[WC] BaZnSi3 [I-4m2], on the lattice of BaZnAl3: density of electronic states g(E) within roughly 0.2 eV on either side of the Fermi level = 0.419 states/eV per atom